Calculated properties

formula  case  functional  remark  result
CH$_{3}$CCH* dissociation to CH$_{3}$CC* + H* on Ni-terminated δ-Ni$_{2}$Si(100) (cell axes ordered b < a < c)  -  rev-vdW-DF2  this method missed its lab check  activation barrier from the adsorbed reactant 0.98 eV; energy of the transition state relative to the gas-phase reactant -1.00 eV
reaction N2* → 2 N* on Si-terminated hexagonal MoSi2(10-11)  -  RPBE//rev-vdW-DF2  the surface itself rearranges; the reactant is unbound in this method, so this means little  activation barrier from the adsorbed reactant 0.92 eV
CCHCHC(C)O* → CCHCHCO* + C* on Ir(211)  -  rev-vdW-DF2  this method missed its lab check; the barrier may be far too high, as the path may not begin at the reactant's lowest pose  activation barrier from the adsorbed reactant 1.57 eV
the reaction SiCl2N(CH3)2* → SiClN(CH3)2* + Cl* on Si-terminated IrSi(011) (axes b < a < c)  -  RPBE//rev-vdW-DF2  -  activation barrier from the adsorbed reactant 0.36 eV
CH$_{3}$NH* → CH$_{3}$N* + H* on Ru(10$\bar{1}$5)  -  r²SCAN+rVV10//rev-vdW-DF2  the same calculation in rev-vdW-DF2 missed its lab check  activation barrier from the adsorbed reactant 0.99 eV
bond-breaking step that turns adsorbed CH$_{3}$NHCH into adsorbed CH$_{3}$NHC plus hydrogen adatom on Al/Co-terminated CoAl(110)  -  optB88-vdW//rev-vdW-DF2  the same calculation in rev-vdW-DF2 missed its lab check; the saddle is mainly another motion than the bond's breaking  activation barrier from the adsorbed reactant 0.26 eV
reaction Ru(acac)3* → Ru(acac)2* + acac* on Al-terminated RuAl(100)  acac: acetylacetonate  RPBE//rev-vdW-DF2  the path may rise further; only an estimate, as no saddle converged  activation barrier from the adsorbed reactant 0.76 eV; energy of the transition state relative to the gas-phase reactant -0.10 eV
the reaction Al(CH3CH(CH2)CH3)2(N(CH3)2)* → Al(CH3CH(CH2)CH3)(N(CH3)2)* + CH3CH(CH2)CH3* on Al-terminated Al3Ta(110)  -  rev-vdW-DF2  this method missed its lab check; the saddle is mainly another motion than the bond's breaking  activation barrier from the adsorbed reactant 0.09 eV; energy of the transition state relative to the gas-phase reactant -2.01 eV
H loss from adsorbed Mo(NH)F to give MoNF* and H* on β-Mo$_{2}$N(001) with Mo/N termination  -  RPBE//rev-vdW-DF2  -  activation barrier from the adsorbed reactant 1.17 eV
the reaction SiI2N(CH3)2* → SiIN(CH3)2* + I* on Si-terminated TiSi(210) (axes b < c < a)  -  r²SCAN+rVV10//rev-vdW-DF2  the same calculation in rev-vdW-DF2 missed its lab check  activation barrier from the adsorbed reactant 0.04 eV
Ti(C$_{2}$H$_{4}$)(CH$_{3}$)Cl$_{2}$* → Ti(CH$_{3}$)Cl$_{2}$* + C$_{2}$H$_{4}$* on Al-terminated Al$_{3}$Ti(110)  -  RPBE//rev-vdW-DF2  -  activation barrier from the adsorbed reactant 0.48 eV
the reaction C2H6* → C2H5* + H* on Si/Ti-terminated Ti5Si3(0001)  -  optB88-vdW//rev-vdW-DF2  the same calculation in rev-vdW-DF2 missed its lab check; the program warned about an electronic state  activation barrier from the adsorbed reactant 0.41 eV; energy of the transition state relative to the gas-phase reactant 0.02 eV